Calculated properties

B2NP [Pmn21], +5.4% [100]/[010] shear strain
functional: r2SCAN meta-GGA
strain energy: 16.59 meV/atom
shear component of the stress tensor: 11.28 GPa

Y3BiO [Pm-3m]
functional: MACE-MPA-0 (machine-learned potential)
volume per atom: 21.5 Å3/atom

CsSiS3 [P-1], uniaxial strain ∥ [100]: -1.5%
functional: r2SCAN0
calculated Eg^dir: 4.349 eV

ordered CuIn0.5Ga0.5TeSe [Fmm2]
functional: HSE06 hybrid DFT
heat of formation: -0.50 eV atom⁻¹

ordered Mg0.25Zn0.75Se0.5Te0.5 [P3m1], at 4 gigapascals
functional: r2SCAN meta-GGA
lowest Γ-point phonon frequency excluding acoustic modes (imaginary reported as negative): 25.29 1/cm

ordered HfS0.5Se0.5Te [Imm2]
functional: DFT-LDA
electronic density of states near the Fermi level (within about 0.2 eV): 0.211 states/eV per atom

MgScZnPt [P4mm]
functional: PET-MAD-S 1.6 (machine-learned potential)
volume per atom: 17.4 Å3/atom

LaCo2Ag [P4/mmm]
functional: DFT (PBEsol)
volume per atom: 16.3 Å3/atom